Calculated properties

Task: estimate the r²SCAN+D4 result for a (0001)-oriented surface of 1T-TiS<sub>2</sub> (P-3m1).
Answer: surface energy σ 0.15 J/m2